First-principles data

Formula	Space group	Case	Functional	Remark	Result
LuScCu2O2Se2	P4mm	-	DFT-r2SCAN	-	mean electron effective mass 1.63 electron masses
tetragonal intermetallic SrCuSn₃	I4mm, tetragonal	-	DFT (LDA)	-	formation energy -0.39 eV per atom
hexagonal yttrium copper phosphide YCuP	P6̄2m, hexagonal	keeping the YRuP lattice	DFT-PBEsol	-	density of states within about 0.2 eV of the Fermi level 0.827 states/eV per atom
rhombohedral intermetallic Nb₂IrCo₃	R3̄m, rhombohedral	-	DFT-r2SCAN	-	density of states within about 0.2 eV of the Fermi level 1.470 states/eV per atom
Ag3PSe4	P-43m	-	DFT-PBEsol	without LO-TO splitting	highest zone-center phonon frequency 347 cm⁻¹
emplectite BiCuS₂	-	-0.8% [001] uniaxial strain	DFT-r2SCAN	-	longest distance from Bi to its first shell of neighbours 2.676 Å; mean transverse strain 0.274 %
hexagonal gold cobalt telluride AuCoTe₂	P6₃/mmc, hexagonal	-	DFT-PBEsol	-	lowest optical phonon at the zone centre (negative if imaginary) 17.25 cm⁻¹
tetragonal barium silver oxide BaAg₂O₂	I4₁/amd, tetragonal	-	DFT-r2SCAN	-	volume 18.5 Å³ per atom
tetragonal intermetallic Hf₂FeCoAl₈	I4/mmm, tetragonal	-	HISS	-	density of states within about 0.4 eV of the Fermi level 0.282 states/eV per atom; spin polarisation near the Fermi level 5.05 %; largest spin moment on one atom 1.776 μB
cubic intermetallic NbCo₄Al	F4̄3m, cubic	-	rMS-RPBEl	-	volume 11.9 Å³ per atom
CaGaAlSe2S2	P21	-	DFT-r2SCAN	-	mean electronic relative permittivity 5.010; long-wavelength refractive index (mean over directions) 2.238
tetragonal intermetallic Nb₂IrPt₅	I4/mmm, tetragonal	uniaxial [100] strain of -3%, laterally clamped	DFT-HSE06	-	computed band gap 0.00 eV